Simulation summary

Task: estimate the ωB97X-D3(BJ) result for gaseous SeOCl⁺ (singlet, cation of: chlorooxoselenium).
Answer: R_Se–O 1.566 Å, R_Se–Cl 2.059 Å and Cl–Se–O angle 108 °